When Hf$_{2}$TaCo$_{9}$ (R$\bar{3}$m) is calculated with PBEsol, the volume is 12.1 Å³ per atom.

When RuWO5 (Amm2) (+1.5% biaxial strain in the (100) plane) is calculated with PBEsol, the volume is 13.2 Å³ per atom.